Q: What does HSE06 on r²SCAN geometries give for an O atom (of a hydroxyl; neighbours Ga at 1.98 Å (which has 5 O), In at 2.14 Å (6 O); H at 0.988 Å; 0.99 Å from the defect) at interstitial H (charge -1; as a hydroxyl; nearest metals Ga at 2.5 Å, In at 2.6 Å, Zn at 2.8 Å, Zn at 2.9 Å and In at 3.1 Å) in amorphous-phase InGaZnO$_{4}$ (remark: such values missed their lab check; a learned potential made the glass; it may ionize in a larger cell; metals trap two of the electrons, and in HSE06 such forms are almost never as stable as charge +1)?
A: The C_Q(¹⁷O) is 6.39 MHz and the asymmetry parameter of the nuclear quadrupole interaction is 0.62.